Simulation summary

Compound & Space group & Theory & Mean atomic volume [Å³/atom] \\
\hline
Hg$_{2}$CaAs$_{2}$ & I4/mmm, #139 & PET-OMat-S (machine-learned potential) & 27.8 \\